Simulation summary

When trirutile zinc tantalate (+3% axial strain along [001] at fixed cross-section) is calculated with DFT (PBEsol), the elastic strain energy is 11.47 meV atom⁻¹ and the σ (uniaxial, tension positive) is 10.38 GPa.
When Al3B2As5 (R3m) (biaxially strained by -1.2% in the (10-10) plane) is calculated with DFT (r2SCAN), the elastic strain energy is 3.593 meV atom⁻¹ and the mean in-plane normal stress in the tension-positive convention is -2.542 GPa.
We ran r2SCAN+rVV10+SOC on hexagonal WSi2 (P6222) (+1% uniaxial strain along [1-100]) and found that its elastic strain energy is 1.667 meV atom⁻¹ and its σ (uniaxial, tension positive) is 3.969 GPa.
When SrZrSi2O7 (C2) (biaxially strained by +1% in the (001) plane) is calculated with PET-OMAD-S (machine-learned potential), the elastic strain energy is 1.540 meV atom⁻¹ and the mean in-plane normal stress in the tension-positive convention is 1.914 GPa.
When CdI2-type SiS2 (P-3m1) (+3% biaxial strain in the (0001) plane, other dimensions held) is calculated with rVV10, the elastic strain energy is 22.26 meV atom⁻¹ and the mean in-plane normal stress in the tension-positive convention is 5.939 GPa.
We ran DFT (PBEsol) on cesium silver bismuth chloride double perovskite (Fm-3m) (biaxially strained by -0.8% in the (001) plane) and found that its elastic strain energy is 0.661 meV atom⁻¹ and its mean in-plane normal stress in the tension-positive convention is -0.447 GPa.
When MnPt5 (Cmmm) (biaxially strained by +1% in the (010) plane) is calculated with HISS (remark: doubtful), the elastic strain energy is 2.902 meV atom⁻¹ and the mean in-plane normal stress in the tension-positive convention is 2.811 GPa.
When Cu2HgSiSeTe3 (Cm) (uniaxially strained by -2.4% along [100]) is calculated with DFT (PBEsol), the elastic strain energy is 2.862 meV atom⁻¹ and the σ (uniaxial, tension positive) is -1.482 GPa.
When monoclinic Ba2BiSbO6 (+3% axial strain along [100] at fixed cross-section) is calculated with BLYP+D3, the elastic strain energy is 7.777 meV atom⁻¹ and the σ (uniaxial, tension positive) is 4.700 GPa.
We ran DFT (r2SCAN) on Ga2Al2BP5 (R3m) (+0.5% biaxial strain in the (10-10) plane) and found that its elastic strain energy is 0.602 meV atom⁻¹ and its mean in-plane normal stress in the tension-positive convention is 1.026 GPa.
We ran PET-MAD-S 1.6 (machine-learned potential) on zinc-blende ZnS (F-43m) (+1% uniaxial strain along [110]) and found that its elastic strain energy is 0.447 meV atom⁻¹ and its σ (uniaxial, tension positive) is 0.826 GPa.
When GeC (germanium carbide) (R-3m) (biaxially strained by -1% in the (0001) plane) is calculated with GFN1-xTB (tight binding), the elastic strain energy is 2.799 meV atom⁻¹ and the mean in-plane normal stress in the tension-positive convention is -3.545 GPa.